DFT results

crystal, space group, theory, atomic volume [A^3/atom]
Sc8C4S2TeSe, Imm2, r²SCAN, 16.3
NaCd2InS4, I-42m, WC, 25.5
Cd2Zn4STeSe4, Cm, GGA-PBEsol, 24.7
ScAgCrWO8, I-4m2, HSE, 13.4